TiP4 (C2/m) (on the lattice of VP4) was studied in DFT (PBEsol), where its electron-phonon mass enhancement parameter λ equals 0.319 and its electron mean free path (EMFP) at 300 K equals 10.14 nm.